DFT results

When Cs3OBr in P63/mmc, hexagonal is calculated with r2SCAN+rVV10, the computed Kane energy at the minimum direct band gap is 0.28 eV.
We ran r2SCAN on B2S3 in P1, triclinic and found that its computed Kane energy at the minimum direct band gap is 1.20 eV.
When LiMgSb in P63mc, hexagonal is calculated with r2SCAN+rVV10, the computed Kane energy at the minimum direct band gap is 6.61 eV and the computed absorption onset offset E_onset − Eg is 0.69 eV.
When InSnF3 in P4mm, tetragonal (gap: HSE06, wavelength: 589, thickness: 500) is calculated with r2SCAN, the computed Kane energy at the minimum direct band gap is 1.90 eV.
We ran r2SCAN on CsAg2HS2 in P3m1, trigonal and found that its computed Kane energy at the minimum direct band gap is 1.90 eV and its computed absorption onset offset E_onset − Eg is 0.07 eV.
When K2Lu2HfO6 in C2/m (gap: HSE06, wavelength: 589, thickness: 500) is calculated with r2SCAN+rVV10, the computed Kane energy at the minimum direct band gap is 2.87 eV.
We ran r2SCAN+rVV10 on AgWO3(OH)·H2O in P21, monoclinic (gap: HSE06, wavelength: 589, thickness: 500) and found that its computed Kane energy at the minimum direct band gap is 0.00 eV.
When K2ZnGeS4 in P42/nnm, tetragonal is calculated with r2SCAN+rVV10, the computed Kane energy at the minimum direct band gap is 0.00 eV.
We ran r2SCAN+rVV10 on GeTe in Cmc21 and found that its computed Kane energy at the minimum direct band gap is 2.61 eV.
We ran r2SCAN+rVV10 on CsPt2S3 in R-3m, rhombohedral and found that its computed Kane energy at the minimum direct band gap is 0.24 eV and its computed absorption onset offset E_onset − Eg is 0.07 eV.
We ran r2SCAN+rVV10 on ordered Ta0.5Nb0.5Cl4 in C2, monoclinic and found that its computed Kane energy at the minimum direct band gap is 0.01 eV.
When Sn2SeS in Pmn21 is calculated with r2SCAN+rVV10, the computed Kane energy at the minimum direct band gap is 2.39 eV.